Computed values

AlIn2Pt2RhZr3 in Amm2, #38; r²SCAN; CIE L* 78; a* value -1; b* value 3; CIELAB chroma C* 4